Simulation summary

formula  case  method  remark  result
AlN  tantalum dopant on an aluminum site, charge +1, spin 1/2, about Cs symmetry, nucleus: Al with 4 N at 1.86 to 1.93 Å, 2.99 Å from the atom with the most spin, mean of 2 alike  r2SCAN on HSE06 geometries  -  ²⁷Al CQ 7.09 MHz; N↑ − N↓ in the atom's Voronoi cell 0.009 electrons
corundum (Al₂O₃)  zinc–lanthanum defect pair (Zn_Al–La_Al), charge 0, spin 1/2, about C1 symmetry, nucleus: Al with 6 O at 1.85 to 1.98 Å, 1.85 Å from the atom with the most spin  r2SCAN on HSE06 geometries  the sign means little, as η is near 1  ²⁷Al CQ 2.54 MHz